Calculated properties

Task: estimate the HSE result for a substitutional iodine impurity at the selenium site (site 2 of 2) in CdCu<sub>2</sub>SSe<sub>3</sub>Sn [Cm] (1/12 substitution) (remark: doubtful: it includes the strain energy of another functional's geometry).
Answer: energy of substitution 1.23 eV